Formula & Symmetry & Theory & Single-crystal elastic constant C11 [GPa] & Single-crystal elastic constant C12 [GPa] & Single-crystal elastic constant C13 [GPa] & Single-crystal elastic constant C22 [GPa] & Single-crystal elastic constant C23 [GPa] & Single-crystal elastic constant C33 [GPa] \\
\hline
Sb$_2$(HPO$_3$)$_3$ & No. 2 & r2SCAN & 25.7 & 6.9 & 11.5 & 63.6 & 20.7 & 44.5 \\